First-principles data

With DD-r²SCAN, we obtain for the Zr$_{\mathrm{Hf}}$–La$_{\mathrm{Hf}}$ pair in baddeleyite-type hafnia (net spin 2 μB at charge +1 and 1 μB at charge 0) (remark: from an extrapolated curve; such values missed their lab check) a Franck–Condon shift d$_{FC}$ in charge state +1, from the geometry of charge state 0 of 1.01 eV and a Huang–Rhys factor in charge state +1, starting from the geometry of charge state 0 of 24.
Calculations on the V$_{\mathrm{Ga}}$–Si$_{\mathrm{Ga}}$ pair in hexagonal gallium(III) nitride (net spin 2 μB at charge 0 and 1 μB at charge -1) with DD-r²SCAN (remark: the spin is unsure; such values missed their lab check) yield a Franck–Condon shift d$_{FC}$ in charge state 0, from the geometry of charge state -1 of 0.59 eV, a Huang–Rhys factor in charge state 0, starting from the geometry of charge state -1 of 14, an accepting-mode phonon energy ħΩ for charge state 0, along the 0/-1 configuration coordinate of 36 meV, a Franck–Condon shift d$_{FC}$ in charge state -1, from the geometry of charge state 0 of 0.65 eV, a Huang–Rhys factor in charge state -1, starting from the geometry of charge state 0 of 15 and an accepting-mode phonon energy ħΩ for charge state -1, along the 0/-1 configuration coordinate of 39 meV.
Calculations on the P$_{\mathrm{Si}}$–P$_{\mathrm{Si}}$ pair in alpha-quartz silicon dioxide in #154 (net spin 0 μB at charge +2 and 1 μB at charge +1) with DD-r²SCAN (remark: one charge is never the lowest (negative U); the pair isn't bound at some charges; from an extrapolated curve; such values missed their lab check) yield a Franck–Condon shift d$_{FC}$ in charge state +1, from the geometry of charge state +2 of 4.31 eV.
Calculations on N$_{\mathrm{i}}$ in ordered Hf$_{0.5}$Zr$_{0.5}$O$_{2}$ in #7 (net spin 0 μB at charge +5 and 1 μB at charge +4, in a metastable form at charge +4) with HISS (remark: one charge is never the lowest (negative U); an unsure charge correction; a lower structure may be missing; such values missed their lab check) yield a Franck–Condon shift d$_{FC}$ in charge state +5, from the geometry of charge state +4 of 2.04 eV and a Franck–Condon shift d$_{FC}$ in charge state +4, from the geometry of charge state +5 of 4.41 eV.
Calculations on Sc on Si's site in 3C-SiC in F-43m (net spin 0 μB at charge +1 and 1 μB at charge 0) with r2SCAN (remark: the spin is unsure; may be a broken-symmetry spin state; one charge would lose its carrier to a band; from an extrapolated curve; such values missed their lab check) yield a Franck–Condon shift d$_{FC}$ in charge state +1, from the geometry of charge state 0 of 0.18 eV and a Huang–Rhys factor in charge state +1, starting from the geometry of charge state 0 of 3.6.
Calculations on a vanadium-on-La substitution in hexagonal lanthana in #164 (net spin 2 μB at charge 0 and 3 μB at charge -1) with HSE06 (remark: such values missed their lab check) yield a Franck–Condon shift d$_{FC}$ in charge state 0, from the geometry of charge state -1 of 2.15 eV.
With HSE06, we obtain for the V$_{\mathrm{O}}$–C$_{\mathrm{O}}$ pair in monoclinic gallium(III) oxide (on the O site with 3 Ga neighbours at a mean 1.91 Å and the O site with 4 Ga neighbours at a mean 2.01 Å, net spin 0 μB at charge 0 and 1 μB at charge -1) (remark: one charge is never the lowest (negative U); from an extrapolated curve; such values missed their lab check) a Franck–Condon shift d$_{FC}$ in charge state -1, from the geometry of charge state 0 of 2.88 eV.
Calculations on Sr$_{\mathrm{Al}}$ in wurtzite aluminum nitride in #186 (net spin 1 μB at charge 0 and 0 μB at charge -1) with HSE06 (remark: such values missed their lab check) yield a Franck–Condon shift d$_{FC}$ in charge state 0, from the geometry of charge state -1 of 0.72 eV, a Huang–Rhys factor in charge state 0, starting from the geometry of charge state -1 of 18, an accepting-mode phonon energy ħΩ for charge state 0, along the 0/-1 configuration coordinate of 32 meV, a Franck–Condon shift d$_{FC}$ in charge state -1, from the geometry of charge state 0 of 0.85 eV, a Huang–Rhys factor in charge state -1, starting from the geometry of charge state 0 of 21 and an accepting-mode phonon energy ħΩ for charge state -1, along the 0/-1 configuration coordinate of 35 meV.